First-principles data

Compound  Space group  System  Method  Remark  Result
Li2Rh3Si5(101)  Ibam  -  r²SCAN  -  specific surface energy 1.24 J/m²
Nb2MoSe  P4mm  -  isotropic Eliashberg theory in r2SCAN  -  superconducting T_c within the isotropic approximation to Eliashberg theory 9.3 K
Hf6ON2(0001)  P-31m  -  r²SCAN  -  WF 4.44 eV
KSrNbWO6  Pmmm  -  r2SCAN, for the best-conducting or the mean polarisation  -  lowest plasmon energy ħω_p (highest-conductivity or averaged polarization) 2.41 eV
stannite-type CuZn2GaSe4  -  -  DD-RSH-CAM with spin-orbit coupling  -  calculated band gap 2.39 eV
SnSiO4  Cmcm  -  HSE06  -  calculated band gap 3.69 eV
Hf3InC  Pm-3m  -  Meep, on r2SCAN  -  wire-grid PER at 365 nm 36.9 dB; wire-grid transmittance T at λ = 365 nm 67 %
AcCuO2  R-3m  -  r2SCAN+U  -  density ρ 6.75 g/cm3; formation energy with respect to competing phases 9 meV/atom
Tl3AsS3  P213  temperature: 300  Boltzmann equation in r2SCAN+rVV10  -  mean κ_lat at T = 300 K obtained by solving the phonon Boltzmann equation with r2SCAN force constants 0.40 W/(m K); r2SCAN BTE phonon thermal conductivity κ_ph in the direction of poorest heat conduction at 300 K 0.40 W/(m K); κ_ph anisotropy ratio (max/min, 300 K, r2SCAN-BTE) 1.00; mean relative phonon linewidth at 300 K (dispersion-corrected r2SCAN) 6.1 %; coherence fraction κ_C/(κ_P + κ_C) at 300 K in vdW-corrected r2SCAN 43 %
MoB2O6(001)  C2  -  r²SCAN  may be polar  specific surface energy 0.21 J/m²
Pd3Se4  C2/m  -  r2SCAN+rVV10  -  current spin polarisation (positive for majority spin) 0.00 %; r.m.s. velocity on the Fermi surface 4.84 10⁵ m/s; minimum plasma energy ħω_p over all directions 2.89 eV; ρλ 20.6 10⁻¹⁶ Ω m²; ρ_0λ along the optimal transport axis 15.4 10⁻¹⁶ Ω m²; ρλ along the worst axis 28.5 10⁻¹⁶ Ω m²
ThAu2Sn  Fm-3m  -  r2SCAN, with independent particles  -  film extinction coefficient at 193 nm 1.79; 193 nm refractive index (RI) of the film 1.53; thickness for OD 3 at 193 nm 61 nm
Cu4MgNb2Te8  C222  -  r²SCAN  -  average volume per atom 30.4 Å³ per atom
InSiPSe  R3m  -  r2SCAN+rVV10  -  ΔH_f -0.27 eV atom⁻¹
TiWAs2  P-6m2  -  PBEsol  -  ΔH_f -0.52 eV atom⁻¹
NiP(211)  Fm-3m  no spin  r²SCAN  -  WF 4.99 eV
FeCr(BO3)2  R-3  -  r2SCAN+U  -  highest magnetic moment on any atom 4.06 μ_B; magnetization 0.26 T; E(lowest non-FM order) − E(FM) -58 meV per magnetic atom
HgTaHS2  P-6m2  -  r2SCAN+rVV10  -  ΔH_f -0.79 eV atom⁻¹
Sc2Zr3N4  P-3m1  -  r²SCAN  -  hyperbolic window width ΔE 0.00 eV; CIELAB chroma C*_ab 18; lightness index L* 67; CIELAB red–green component 6; b* (yellowness/blueness) 17; smallest principal plasma frequency ħω_p 2.78 eV
K7NaNb8O16F16  Pm  -  r2SCANh  -  calculated band gap 3.82 eV
Cs4Cu6O5  P-62c  -  r2SCAN+U  -  density ρ 5.11 g/cm3; formation energy with respect to competing phases 34 meV/atom
NaAg3Ni2O6  R-3c  temperature: 300  r²SCAN  -  c-axis lattice thermal conductivity at 300 K from the Boltzmann transport equation with r2SCAN 15.37 W/(m K)
Rb4Cd7In3Sb13  R3m  -  r2SCAN+rVV10  -  density ρ 5.70 g/cm3; formation energy with respect to competing phases -16 meV/atom; cohesive energy E_c 2.42 eV atom⁻¹
Sc6OsCu5  Immm  -  r²SCAN  -  calculated band gap 0.00 eV